r2SCAN+U run on LiTiP₂O₇ (space group #4) (remark: the magnetic order is undecided) finished: net spin moment = 0.1 μ_B/atom
a learned potential, on slabs that it relaxed and DFT didn't run on SrBi₂O₄ (space group #12) finished: average surface energy of the equilibrium crystal shape from slabs relaxed with a machine-learned potential rather than DFT = 0.28 J m-2, Wulff area fraction of the main facet family from slabs relaxed with a machine-learning potential but not with DFT = 57 %, flatness of the Wulff construction from slabs optimized with a machine-learned interatomic potential and not with DFT = 2.46, elongation of the Wulff construction from slabs optimized with a machine learning interatomic potential but not with DFT = 1.56, Wulff shape sphericity (MLIP-relaxed slabs, no DFT relaxation) = 0.74
r2SCAN+rVV10 run on AgS2 (space group Pa-3) finished: incompressibility = 71 GPa
HSE06 run on MoB₆O₁₂ (space group #148) finished: calculated energy gap = 3.9 eV
r²SCAN run on TiAl2 (space group Cmmm) finished: incompressibility = 118 GPa
r2SCAN+rVV10 run on Nb10S16F3 (space group P3m1) finished: volume per atom = 18 Å3/atom
r²SCAN run on MnGe (space group #194) finished: density = 6.51 g/cc, energy above the lowest-energy combination of other phases = 30 meV atom⁻¹, atomisation energy per atom = 3.68 eV atom⁻¹, N(E_F) = 0.27 per eV per atom
r2SCAN+rVV10 run on K₃HI₂ (space group #62) finished: E_f = -1.2 eV atom⁻¹